Calculated properties

## Be5Zr (space group P6/mmm)
DFT-LDA results
energy of formation: -0.25 eV per atom

## B4BiPSb2 (space group R3m)
r2SCAN meta-GGA results
density: 6.404 g/cm³
mean distance to the nearest neighbour: 2.164 Å
lattice constant a: 3.640 Å
lattice constant c: 35.70 Å
mean distance from the Bi site to its 4 nearest neighbours: 2.304 Å

## B1 MgO, +2% uniaxial deformation along [001], cell otherwise fixed
DFT (PBEsol) results
energy relative to the unstrained cell: 3.090 meV/atom
uniaxial stress, positive in tension: 5.159 GPa

## CuNi4Sc (space group F-43m), pressure: 6 GPa
r2SCAN meta-GGA results
lattice constant a: 6.574 Å
density: 8.024 g/cm³
mean distance to the nearest neighbour: 2.449 Å
shortest distance from Ni to its first shell of neighbours: 2.311 Å
longest distance from Ni to its first shell of neighbours: 2.338 Å
change in volume: -3.149 %

## Mo2Sn3Ge (space group Fmm2), on the lattice of Mo2Sn3Pb
r2SCAN meta-GGA results
mean distance to the nearest neighbour: 2.859 Å
mean distance from the Ge site to its 15 nearest neighbours: 3.313 Å

## F6TiY (space group Fm-3m)
LDA (VWN) results
computed band gap: 0.00 eV

## Br2Cl2In3O4Sc (space group Fmm2)
MACE-MPA-0+D3(BJ) (machine-learned potential) results
shear modulus (Hill average): 15.17 GPa
Young's modulus (Hill average): 35.78 GPa
highest zone-centre vibration of the computed cell: 589.3 cm⁻¹
energy of mixing from Sc2O2ClBr and In2O2ClBr in the Pmm2 structure: 24.16 meV/atom
Poisson's ratio (Hill average): 0.179

## FeI4Na (space group I-4)
TASK results
remark: not the ground state
largest spin moment on one atom: 3.895 μB